First-principles data

[r²SCAN] AsGa, Co_Ga, q = -1, spin state 2S = 3: isotropic on-site force constant of Co = 9.7 eV/Å²
[GGA-PBEsol] AlAs, Co_Al, q = -1, spin state 2S = 3: isotropic on-site force constant of Co = 9.7 eV/Å²
[GGA-PBEsol] 3C-CSi, Co_C, charge state +1, Co relaxed off-center, resembling an interstitial–vacancy pair (remark: from a small supercell, whose images affect the defect strongly; rough, as a distortion around the defect is nearly unstable): Co self-force constant along the softest principal axis = 7.9 eV/Å², middle eigenvalue of the on-site force-constant matrix of Co = 21.8 eV/Å², on-site spring constant k_max of cobalt in the direction of greatest stiffness = 21.8 eV/Å²
[r²SCAN] zinc-blende BP (space group #216), Co_B, q = +1, spin S = 1/2 (remark: rough, as its spin state depends on the k-points): Co self-force constant along the softest principal axis = 18.9 eV/Å², middle eigenvalue of the on-site force-constant matrix of Co = 18.9 eV/Å², on-site spring constant k_max of cobalt in the direction of greatest stiffness = 24.1 eV/Å²